Computed values

With HSE06, we obtain for an O vacancy with added S near the interface of orthorhombic Hf0.5Zr0.5O2(100) on amorphous SiO2 (0.3 Å into the orthorhombic Hf0.5Zr0.5O2 from interface 1) (remark: one site in one model; the passivant doesn't stay bonded at the defect; the defect moves or rebonds away from this site; includes a wider rearrangement of the stack; its depth differs with its charge; this method missed its lab check) an ε(+5/+4) − E_VBM (orthorhombic Hf0.5Zr0.5O2) of 1.74 eV.